First-principles data

dehydrated a-SiO2 surface carrying free OH groups (1.4 per nm²) alongside strained, exposed Si atoms, surface O atom (bonded to 2 Si, and to Hf of the adsorbate; 2.4 Å below the adsorbate-free surface's top heavy atom) beside reacted Hf(OMe)4 (split into C3H9HfO3 (on O and Si) and CH3O (on Si)), adsorption density 0.69 nm⁻² by PBEsol ΔSCF on r2SCAN+rVV10 geometries (remark: its lab check passed, but had no case like this; one small patch, and a learned potential made the glass; the surface is metastable, as it has a lower form; other products may be lower) => core-level O 1s binding energy (from the vacuum level of the adsorbate-free surface, calibrated to one measured line) 538.43 eV, core-level O 1s binding-energy shift (relative to the substrate's own line) 0.25 eV